{"compound": "(101)-oriented alpha-cristobalite SiO2 with 4.9 Q3 Si-OH surface sites per nm²", "system": "band of the Si-O stretch of OH bonded to Si (mixed with the motion of the slab's own bonds; 4 modes per cell) at the reacting site after the step In-O-H* + HfCl4 → In-O-HfCl3* + HCl (earlier: InMe3 binds at O-H and loses Me as CH4, then H2O replaces the grafted group's Me with OH, releasing CH4 (twice)), slab model with a cell area of 1.6 nm²", "method": "rev-vdW-DF2", "remark": "such values missed their lab check in r2SCAN+rVV10; the product may have lower forms", "intensity-weighted mean harmonic frequency [cm⁻¹]": 940}